DFT results

We ran HISS on the ordered Cd0.4Hg0.2Zn0.4Se(11-20) surface (R3m, no. 160) (8.3 Å film) and found that its valence band maximum below the vacuum level is 6.50 eV. When Co_Cr (site 1 of 2) in MnCr2GeTe6 (R3, no. 146) (1 in 6) is calculated with hybrid DFT (HSE06), the total spin moment per cell is 25.7 μB and the maximum local spin moment is 4.028 μB. We ran SOGGA on Ta substituting for Sc (13-fold site) in Sc5P4O (I4) (20% Ta) and found that its DOS within ~0.4 eV of E_F is 0.456 states/eV per atom. When a neutral Hf vacancy in Hf4N5 (I4/m) (36-atom cell, N-rich) is calculated with hybrid DFT (HSE06) (remark: doubtful: it includes the strain energy of another functional's geometry), the E_form is -0.09 eV. We ran DFT-PBEsol on the ThCr2Si2-type SrCo2Si2(1 0 0) surface (I4/mmm, no. 139) (5.8 Å film) and found that its DOS within ~0.2 eV of E_F is 0.609 states/eV per atom. We ran WC on the (110) surface of Cs2SrZn2S4 (C2/m) (11.8 Å film) and found that its electron affinity is 2.04 eV. We ran DFT (r2SCAN) on Fe3Ga (Cmcm, no. 63) and found that its magnetization M is 1.80 μB per atom. When the In3P2As(10-10) surface (P6_3mc, no. 186) (10.9 Å film) is calculated with DFT-PBEsol, the electron affinity is 4.19 eV. We ran DFT (r2SCAN) on ZrTi3W2Si4 (Amm2) and found that its ρ_calc is 7.755 g/cm^3, its average nearest-neighbor distance ⟨d_NN⟩ is 2.485 Å, its unit cell dimension a is 3.556 Å, its unit cell dimension b is 9.218 Å, its length of lattice vector c is 9.339 Å and its average distance between Ti and its 6 nearest neighbours is 2.619 Å. We ran TASK on neutral Ac_Cs in CsAcS2 (R3m, no. 160) (28-atom cell) (remark: doubtful) and found that its total spin moment per cell is 1.993 μB. When a neutral Al vacancy (site 4 of 4) in InGaAl4P6 (P3m1) (48-atom cell, from the pure elements) is calculated with DFT-PBEsol, the E_form is 4.67 eV. When the Sc2Co2Si(1 0 0) surface (Immm, no. 71) (3.8 Å film) is calculated with hybrid DFT (HSE06) (remark: doubtful: it includes the strain energy of another functional's geometry), the surface energy is 1.77 J m⁻². We ran hybrid DFT (HSE06) on the (100) surface of Pd3InSn (C2/m) (14.6 Å film) and found that its vacuum work function is 4.25 eV. We ran DFT (r2SCAN) on MgIn2SiN4 (I-42m, no. 121) and found that its cell volume per atom is 12.9 Å³/atom. We ran DFT-PBEsol on Sr3Pt4Al4 (I-42m, no. 121) and found that its DOS within ~0.4 eV of E_F is 0.466 states/eV per atom. When Zn_Ge (site 1 of 2) in SrLaRu2Ge2 (P4mm, no. 99) (1 in 8) is calculated with AM05 (remark: doubtful: it includes the strain energy of another functional's geometry), the substitutional energy is 1.58 eV. We ran DFT-PBEsol on HfTi4N (P-1, no. 2) and found that its DOS within ~0.4 eV of E_F is 0.940 states/eV per atom. When Ru4Al3Ge3 (Cmmm) is calculated with DFT (LDA) (remark: doubtful: it includes the strain energy of another functional's geometry), the ΔE_f is -0.43 eV per atom. When Sb2AsSe2 (C2/m, no. 12) is calculated with rVV10, the ΔE_f is -0.16 eV per atom. When Mg2Zn5S7 (R3m, no. 160) is calculated with M05-2X, the calculated largest spacing between adjacent energy levels near the Fermi level is 5.877 eV and the calculated HOMO-LUMO gap is 5.877 eV. We ran DFT-PBEsol on the (010) surface of Ru2CoNiGe4 (Cm) (7.5 Å film) and found that its vacuum work function is 4.75 eV. When MgSc2Mn (P4/mmm, no. 123) is calculated with LDA+SOC, the DOS within ~0.2 eV of E_F is 1.042 states/eV per atom, the maximum local spin moment is 0.888 μB and the magnitude of the largest atomic orbital magnetic moment is 0.011 μB. When the (001) surface of RbO4I (I41/a) (9.7 Å film) is calculated with hybrid DFT (HSE06) (remark: doubtful: two programs disagree under PBEsol), the calculated bandgap is 4.86 eV. We ran HISS on the Cu3Si2(10-11) surface (R-3m, no. 166) (9.3 Å film) and found that its calculated bandgap is 0.00 eV. When Ni6AgS8 (R-3, no. 148) is calculated with DFT (r2SCAN), the DOS within ~0.4 eV of E_F is 0.530 states/eV per atom. When a sheet of CaTlI3 (P21/m) (3 layers) is calculated with r2SCAN+rVV10, the valence band maximum below the vacuum level is 6.14 eV. We ran DFT (r2SCAN) on Be_Cu in La2Cu2O5 (Pbam, no. 55) (1 in 8) and found that its unit cell dimension a is 5.374 Å, its unit cell dimension b is 10.45 Å, its length of lattice vector c is 3.925 Å, its average distance from the dopant site to its 4 nearest neighbors is 1.764 Å and its ΔV/V (per-atom volumes) is -0.945 %. When Pt2Ni3 (R-3m, no. 166) is calculated with DFT (r2SCAN), the DOS within ~0.4 eV of E_F is 0.946 states/eV per atom, the electron spin polarization in an energy window around E_F is -64.28 % and the maximum local spin moment is 0.952 μB. When NaLi2Au3C6 (R32, no. 155) is calculated with DFT-PBEsol, the direction-averaged optical dielectric constant is 5.431 and the n_avg (long-wavelength limit, mean over directions) is 2.330. We ran N12 on a neutral Mn vacancy (site 1 of 3) in Nb6Mn5Ru (Immm) (24-atom cell, from the pure elements) (remark: doubtful: it includes the strain energy of another functional's geometry) and found that its E_form is 1.85 eV. When a neutral Sn interstitial in ScZrSnC (P-6m2) (32-atom cell) is calculated with DFT (r2SCAN), the largest atomic shift in the host crystal is 0.955 Å. We ran DFT (LDA) on neutral Te_Se (site 2 of 4) in Pb6SnSe4Te3 (Cm, no. 8) (42-atom cell, from the pure elements) (remark: doubtful: it includes the strain energy of another functional's geometry) and found that its E_form is 0.31 eV.